Simulation summary

GaMg₂ (P6̄2m) by r²SCAN → density 3.32 g/cm³, energy above competing phases -4 meV/atom, cohesive energy 2.24 eV/atom, states at Fermi level 0.30 per eV per atom; vs expt.: GaMg2 (P-62c): density = 3.25 g/cm³ (single crystal, X-ray density)
BeIn2Se4 (I-42m) by r²SCAN → density 5.03 g/cm³, energy above competing phases -5 meV/atom, cohesive energy 3.44 eV/atom
BiTl₆Ba (Fm3̄m) by r2SCAN+rVV10 → density 10.53 g/cm³, energy above competing phases 150 meV/atom, cohesive energy 2.50 eV/atom, states at Fermi level 0.55 per eV per atom
MgIn2Si2O8 (P21/c) by r²SCAN → density 4.61 g/cm³, cohesive energy 5.54 eV/atom
AlOs₂Th (R3̄m) by PBEsol → density 14.83 g/cm³, states at Fermi level 1.50 per eV per atom
MoRh2Al2Ge3 (P-1) by r²SCAN → density 7.72 g/cm³, energy above competing phases 195 meV/atom, cohesive energy 4.86 eV/atom, states at Fermi level 0.22 per eV per atom
Cr₃GeC (Cmcm) by r²SCAN → density 6.77 g/cm³, energy above competing phases -6 meV/atom, cohesive energy 4.43 eV/atom, states at Fermi level 0.45 per eV per atom
ScHg₂KTe₄ (C2/m) by r²SCAN → density 5.99 g/cm³, energy above competing phases 87 meV/atom, cohesive energy 2.62 eV/atom